DFT results

Task: estimate the HSE06 result for an O vacancy near the interface of Al2O3 on As-terminated In0.5Ga0.5As(001) (1.8 Å into the amorphous Al2O3 from interface 1, the upper As-terminated (001) face of In0.5Ga0.5As against Al2O3, at a site bonded to 4 Al) (remark: one site in one model; one charge is only metastable; the carrier is trapped on other atoms nearby; this method missed its lab check).
Answer: thermodynamic charge-state transition energy (+1/0) from the valence band top of In₀.₅Ga₀.₅As -0.30 eV, energy from the +1/0 defect transition level up to the In₀.₅Ga₀.₅As CBM 0.82 eV, Fermi level above the amorphous Al₂O₃ VBM at which charge states +1 and 0 have equal formation energy 3.70 eV and Ec − E(+1/0), amorphous Al₂O₃ 1.74 eV

Q: What does r²SCAN give for Na substituting for Ta in amorphous Ta₅₀Si₂₀N₃₀ (average over sites) (remark: not checked against measurements; a learned potential made the glass; only 2 sites gave a value; sites were chosen for an easy hop of the host's atom)?
A: The impurity–vacancy binding energy with a neighboring V_Ta (positive values mean attraction) is 0.37 eV.

Q: What does r²SCAN give for an extra Ti atom in amorphous SiO2 (charge 0, mean over cells) (remark: a learned potential made the glass)?
A: The Bader atomic charge of Ti at the migration starting point is 1.64 e, the total magnetization at the starting point of the migration path is 2 Bohr magnetons, the minimum Ti–neighbour separation at the beginning of the migration path is 1.88 angstrom and the glass strain energy at the initial minimum of the migration path is 8.36 eV.

Q: What does r2SCAN ΔSCF on r2SCAN+rVV10 geometries give for a surface Mo atom (bonded to 10 Mo, and to O and N of the adsorbate; 0.1 Å above the adsorbate-free surface's top heavy atom) beside intact adsorbed Co(CO)3(NO) on bare Mo(110) slab (surface coverage 0.89 nm⁻²) (remark: its lab check passed, but had no case like this)?
A: The Mo 3d5/2 core-level binding energy relative to EF (calibrated against one experimental peak) is 227.95 eV, the EB(Mo 3d5/2) − EB(substrate Mo 3d5/2) is 0.05 eV, the initial-state component of the Mo 3d5/2 binding energy shift with respect to the substrate line is 0.16 eV and the final-state (screening) contribution to the Mo 3d5/2 binding energy shift from the substrate line is -0.11 eV.

Task: estimate the r²SCAN result for Hᵢ-Ti_{Hf} in polar orthorhombic hafnium dioxide (Pca2₁, #29) (charge -2, C1 symmetry, local vibrational mode: the 3rd highest of 3).
Answer: fraction of the mode's kinetic energy localized on the defect's H atom 0.90, fraction of the mode's kinetic energy on one O atom 2.15 Å from the defect H atom 0.04 and fraction of the mode's kinetic energy on one O atom 2.29 Å from the defect H atom 0.03

Q: What does HISS give for Al on Si's site next to As on Si's site in alpha-quartz SiO2 (P3221) (net spin 0 μB at charge 0 and 1 μB at charge -1) (remark: one charge is never the lowest (negative U); such barriers missed their lab check, and real ones can be far lower)?
A: The classical activation energy for electron capture at charge 0, from the CC diagram is 0.03 eV, the Marcus barrier for conduction-band electron capture by the 0 charge state is 0.02 eV, the hole capture barrier Eb (classical, CCD, initial charge state q = -1) is 2.12 eV and the ΔEb for h⁺ capture (Marcus), initial charge state -1 is 1.10 eV.

Q: What does HSE06 on r2SCAN geometries give for an O atom (bonded to 4 Zn; 3.29 Å from the defect) at interstitial H (charge -1; as a hydroxyl; nearest metals Zn at 2.5 Å, Zn at 2.5 Å, Zn at 2.5 Å, Zn at 2.8 Å and Ga at 3.2 Å) in a-In–Ga–Zn–O with cation ratio In:Ga:Zn = 1:1:4 (remark: such values missed their lab check; a learned potential made the glass; it may ionize in a larger cell; metals trap two of the electrons, and in HSE06 such forms are almost never as stable as charge +1)?
A: The ¹⁷O QCC (C_Q) is -1.57 MHz.

Q: What does HSE06-D3(BJ)//r2SCAN+rVV10 give for the etch step *GaCl + HCl(g) → *GaCl-Cl + H (on 1 Sb) (HCl splitting its H-Cl bond; once the site has reacted with 1 HCl) on bare GaSb(110) (1.58 nm² cell) (remark: not checked against measurements; a higher saddle may lie on the way; other bonds change too; the product isn't quite the equation's; the saddle covers only a later part of the step; the saddle covers only part of the step)?
A: The back-reaction barrier is 0.63 eV.

Q: What does rev-vdW-DF2 give for atomic Co adsorbed on Al/Co-terminated CoAl(110) precovered with 2.2 I per nm² (A = 0.91 nm²) (remark: this method missed its lab check on clean surfaces; the program warned about an electronic state)?
A: The E_ads − E_ads(clean surface), positive if weaker is 0.06 eV.

Task: estimate the HISS result for C on O's site near the interface of amorphous SiO2 on β-Ga2O3(-201) (distance into β-Ga₂O₃ from interface 1: 3.2 Å) (remark: one site in one model; a metastable level in HSE06; includes a wider rearrangement of the stack; an unsure charge correction; its depth differs with its charge; the same calculation in HSE06 missed its lab check).
Answer: (+6/+5) charge-state transition level above the valence-band edge of β-Ga₂O₃ 4.30 eV

Task: estimate the RPBE on rescaled rev-vdW-DF2 geometries result for inward diffusion of O at the Si/Ti-terminated TiSi(210) surface (axes b < c < a, the most weakly bound atom of an adsorbed layer of 5.1 O atoms/nm² (5 per cell), with the others left on the surface, from its most stable site on the surface to that up to 2.15 Å deep) (remark: not checked against measurements; the saddle leads to a state with a displaced host atom).
Answer: overall activation barrier Ea (not ZPE-corrected) 1.94 eV

Q: What does HSE06 give for P_{Si}-P_{Si} in HfSiO₄ (hafnium orthosilicate) (I4₁/amd, #141) (charge -1, spin 1/2, about C1 symmetry, nucleus: O with 1 P at 1.72 Å and 2 Hf at 2.11 to 2.12 Å, 1.72 Å from the atom with the most spin, the lower in isotropic coupling's size of 2 such) (remark: this charge is never the stable one)?
A: The smallest-magnitude principal value of the ¹⁷O hyperfine tensor is -31.2 MHz, the oxygen-17 hyperfine interaction tensor eigenvalue with the middle absolute value is -31.5 MHz, the ¹⁷O HFC principal value Aii (greatest in magnitude) is -74.1 MHz and the core-polarization contribution to the ¹⁷O isotropic hyperfine coupling constant is 11.0 MHz.